Simulation summary

PBEsol predicts that the (11-20) surface of MoTiC2 (space group P-6m2) (7.1 Å film) has an average nearest-neighbor distance of 2.009 angstrom, a film thickness (nucleus to nucleus) of 5.612 angstrom and a closest atom–atom distance of 1.947 angstrom.

PBEsol gives a 2D slab of Ta$_{2}$MoWS$_{8}$ an average nearest-neighbor distance of 2.413 angstrom, a vertical height h between the lowest and highest atoms of 3.117 angstrom, a lattice parameter a of 6.468 angstrom, a cell length b of 11.22 angstrom, a mean bond length at the W site for 6-fold coordination of 2.409 angstrom and a mean bond length at the Mo site for 6-fold coordination of 2.413 angstrom.

PBEsol gives a (101)-oriented film of Th$_{2}$Cu (t ≈ 9 Å, outermost Cu atoms replaced with Ag) an average nearest-neighbor distance of 2.943 angstrom, a vertical height h between the lowest and highest atoms of 7.196 angstrom and a nearest-neighbour distance from a substitution site to the rest of the slab of 2.995 angstrom.

PBEsol gives the (100) surface plane of Co$_{2}$C (space group Pnnm, #58) (film 10.8 angstroms in thickness) an average nearest-neighbor distance of 1.873 angstrom, a film thickness (nucleus to nucleus) of 9.457 angstrom and a closest atom–atom distance of 1.845 angstrom.

PBE gives the (001) surface plane of monoclinic ZnWO$_{4}$ (film 5.0 angstroms in thickness) an average nearest-neighbor distance of 1.818 angstrom, a film thickness (nucleus to nucleus) of 4.270 angstrom and a closest atom–atom distance of 1.797 angstrom.

PBEsol gives the (11$\bar{2}$0) surface plane of GeSb$_{2}$Se$_{4}$ (space group R$\bar{3}$m, #166) (film 5.8 angstroms in thickness) an average nearest-neighbor distance of 2.504 angstrom, a film thickness (nucleus to nucleus) of 4.457 angstrom and a closest atom–atom distance of 2.317 angstrom.

PBE+D3(BJ) predicts that a 2D slab of SnGeSe$_{4}$ (space group C2/m, #12) (2L) has an average nearest-neighbor distance of 2.618 angstrom, a vertical height h between the lowest and highest atoms of 9.300 angstrom and a mean interlayer d-spacing of 5.973 angstrom.

PBEsol predicts that the (100) surface plane of GeSiO$_{4}$ (space group P$\bar{4}$2$_{1}$m, #113) (film 6.5 angstroms in thickness) has an average nearest-neighbor distance of 1.764 angstrom, a film thickness (nucleus to nucleus) of 6.212 angstrom and a closest atom–atom distance of 1.703 angstrom.

PBEsol predicts that the (010) surface plane of CoAl$_{7}$ (space group C2/m, #12) (film 4.3 angstroms in thickness) has an average nearest-neighbor distance of 2.604 angstrom, a film thickness (nucleus to nucleus) of 2.964 angstrom and a closest atom–atom distance of 2.148 angstrom.

LDA predicts that the (110) surface plane of potarite (PdHg) (space group P4/mmm, #123) (film 8.5 angstroms in thickness) has an average nearest-neighbor distance of 2.758 angstrom, a film thickness (nucleus to nucleus) of 6.620 angstrom and a closest atom–atom distance of 2.707 angstrom.

PBEsol predicts that the (100) surface plane of TiTaGeSi$_{3}$ (space group C2, #5) (film 4.2 angstroms in thickness) has an average nearest-neighbor distance of 2.556 angstrom, a film thickness (nucleus to nucleus) of 2.981 angstrom and a closest atom–atom distance of 2.528 angstrom.

PBEsol predicts that the (11$\bar{2}$0) surface plane of 2H-GaAs (film 4.0 angstroms in thickness) has an average nearest-neighbor distance of 2.408 angstrom, a film thickness (nucleus to nucleus) of 2.478 angstrom and a closest atom–atom distance of 2.408 angstrom.

PBEsol predicts that the (010) surface plane of CoNiGeSi (space group Pmc2$_{1}$, #26) (film 5.8 angstroms in thickness) has an average nearest-neighbor distance of 2.243 angstrom, a film thickness (nucleus to nucleus) of 4.494 angstrom and a closest atom–atom distance of 2.211 angstrom.

PBE gives the (11$\bar{2}$0) surface plane of CaGeSi (space group R3m, #160) (film 5.9 angstroms in thickness) an average nearest-neighbor distance of 2.635 angstrom, a film thickness (nucleus to nucleus) of 4.472 angstrom and a closest atom–atom distance of 2.450 angstrom.

LDA gives the (11-20) surface of PbSnSb2 (space group P-6m2) (5.1 Å film) an average nearest-neighbor distance of 2.922 angstrom, a film thickness (nucleus to nucleus) of 2.878 angstrom and a closest atom–atom distance of 2.878 angstrom.

r²SCAN predicts that the (11-20) surface of TlYS2 (space group R-3m) (7.9 Å film) has an average nearest-neighbor distance of 2.741 angstrom, a film thickness (nucleus to nucleus) of 6.072 angstrom and a closest atom–atom distance of 2.588 angstrom.

PBE gives the (100) surface plane of double perovskite Sr$_{2}$NiMoO$_{6}$ (space group I4/m, #87) (film 11.1 angstroms in thickness) (remark: not the ground state) an average nearest-neighbor distance of 2.000 angstrom, a film thickness (nucleus to nucleus) of 11.13 angstrom and a closest atom–atom distance of 1.762 angstrom.

PBE predicts that the (100) surface of YB4 (space group P4/mbm) (7.1 Å film) has an average nearest-neighbor distance of 1.861 angstrom, a film thickness (nucleus to nucleus) of 6.070 angstrom and a closest atom–atom distance of 1.624 angstrom.

PBE+D3(BJ) predicts that a 2D slab of WTiS$_{2}$Se$_{2}$ (space group Cm, #8) (1-layer slab) has an average nearest-neighbor distance of 2.452 angstrom, a vertical height h between the lowest and highest atoms of 3.287 angstrom, a lattice parameter a of 3.276 angstrom and a cell length b of 5.759 angstrom.

PBEsol predicts that the (010) surface plane of RhPtO$_{4}$ (space group Cmmm, #65) (film 9.6 angstroms in thickness) has an average nearest-neighbor distance of 1.956 angstrom, a film thickness (nucleus to nucleus) of 8.849 angstrom and a closest atom–atom distance of 1.903 angstrom.

PBEsol gives a (0001)-oriented film of SiO$_{2}$ (t ≈ 13 Å, outermost O atoms replaced with S) an average nearest-neighbor distance of 1.649 angstrom, a vertical height h between the lowest and highest atoms of 13.30 angstrom and a nearest-neighbour distance from a substitution site to the rest of the slab of 1.937 angstrom.

PBEsol predicts that the (100) surface plane of InGa$_{2}$PSb$_{2}$ (space group I$\bar{4}$m2, #119) (film 4.3 angstroms in thickness) has an average nearest-neighbor distance of 2.493 angstrom, a film thickness (nucleus to nucleus) of 4.298 angstrom and a closest atom–atom distance of 2.275 angstrom.

PBEsol gives the (010) surface plane of CaMgSi (space group Pnma, #62) (film 6.6 angstroms in thickness) an average nearest-neighbor distance of 2.764 angstrom, a film thickness (nucleus to nucleus) of 4.878 angstrom and a closest atom–atom distance of 2.624 angstrom.

PBEsol gives the (100) surface plane of LaCu$_{2}$Si$_{2}$ (space group I4/mmm, #139) (film 4.1 angstroms in thickness) an average nearest-neighbor distance of 2.468 angstrom, a film thickness (nucleus to nucleus) of 2.121 angstrom and a closest atom–atom distance of 2.337 angstrom.

PBE+D3(BJ) gives a 2D slab of Hf$_{2}$ZrS$_{5}$Te (space group Cm, #8) (1-layer slab) an average nearest-neighbor distance of 2.570 angstrom, a vertical height h between the lowest and highest atoms of 3.420 angstrom, a lattice parameter a of 3.667 angstrom and a cell length b of 19.06 angstrom.

PBE gives the (010) surface plane of CaV$_{2}$O$_{6}$ (space group C2/m, #12) (film 5.5 angstroms in thickness) an average nearest-neighbor distance of 1.764 angstrom, a film thickness (nucleus to nucleus) of 5.326 angstrom and a closest atom–atom distance of 1.645 angstrom.

PBEsol gives a sheet of Si2Ge2H (with Br for the outermost H) an average nearest-neighbor distance of 2.333 angstrom, a vertical height h between the lowest and highest atoms of 15.03 angstrom and a nearest-neighbour distance from a substitution site to the rest of the slab of 2.223 angstrom.

r²SCAN predicts that the (10$\bar{1}$0) surface plane of wurtzite InAs (film 14.9 angstroms in thickness) has an average nearest-neighbor distance of 2.618 angstrom, a film thickness (nucleus to nucleus) of 13.04 angstrom and a closest atom–atom distance of 2.551 angstrom.

PBE gives the (010) surface of InGaN2 (space group R-3m) (6.4 Å film) an average nearest-neighbor distance of 2.024 angstrom, a film thickness (nucleus to nucleus) of 5.146 angstrom and a closest atom–atom distance of 1.931 angstrom.

PBEsol gives a sheet of AlB2N3 an average nearest-neighbor distance of 1.517 angstrom, a vertical height h between the lowest and highest atoms of 0.000 angstrom, a lattice parameter a of 4.688 angstrom, a mean bond length at the B site for 3-fold coordination of 1.461 angstrom and a mean bond length at the Al site for 3-fold coordination of 1.793 angstrom.

r²SCAN predicts that the (010) surface plane of Na$_{2}$LiRh$_{3}$O$_{6}$ (space group C2/m, #12) (film 4.7 angstroms in thickness) has an average nearest-neighbor distance of 2.064 angstrom, a film thickness (nucleus to nucleus) of 3.468 angstrom and a closest atom–atom distance of 1.974 angstrom.

r²SCAN gives the (100) surface plane of lautite (CuAsS) (space group Pnma, #62) (film 22.5 angstroms in thickness) an average nearest-neighbor distance of 2.259 angstrom, a film thickness (nucleus to nucleus) of 20.93 angstrom and a closest atom–atom distance of 2.217 angstrom.